Simulation summary

Cu4ZnFeGe2S8 (Amm2) by r²SCAN -> calculated band gap 0.9 eV
Li3FeH7 (Cm) by r2SCAN shifted to the HSE06 gap -> energy at which direct absorption first reaches 1 per micrometre 4.66 eV, calculated absorption threshold measured from the band-gap energy 0.25 eV, energy at which direct absorption first reaches 10 per micrometre 4.86 eV, absorption coefficient at 589 nm from direct transitions 0.00 per μm, ideal solar cell efficiency for a 0.5 μm thick absorber with direct absorption only 0.0 %
Y5Rh4Au (P4/mmm) by r²SCAN -> n(Y 4d) per atom summed over filled states 2.0, Y 4d-band center vs. EF (occupied states) -2.52 eV, n(Rh 4d) per atom summed over filled states 8.4, Rh 4d-band center vs. EF (occupied states) -2.49 eV, n(Au 5d) per atom summed over filled states 9.6, Au 5d-band center vs. EF (occupied states) -5.02 eV
Na2SrGdF8 (I-4m2) by r²SCAN -> Sr 4d contribution to N(EF) in states per eV per Sr atom 0.016, Gd 5d contribution to N(EF) in states per eV per Gd atom 0.007, Gd 4f contribution to N(EF) in states per eV per Gd atom 0.67, F 2p contribution to N(EF) in states per eV per F atom 0.85